Computed values

* AlN (Fm-3m): MACE-MPA-0 (machine-learned potential) arithmetic mean of the Voigt and Reuss shear moduli 222.4 GPa, Hill Young's modulus E_H 514.1 GPa, energy relative to wurtzite 173.4 meV/atom; vs measured: AlN (P63mc): shear modulus = 127 GPa (ceramic), Young's modulus = 320 GPa (ceramic, 170 W/m/K grade substrate)
* InCuSn2 (Pmma), on the lattice of AuCuSn2: DFT-PBE electronic density of states near the Fermi level (within about 0.2 eV) 0.394 states/eV per atom
* PbSn2SSe2 (P-3m1), -3.6% biaxial strain in the (11-20) plane: RPBE volume 27.6 Å3/atom
* Cu2AgSn (Fm-3m): DFT-PBEsol electronic density of states near the Fermi level (within about 0.2 eV) 0.219 states/eV per atom, average Fermi velocity 12.10 10⁵ m/s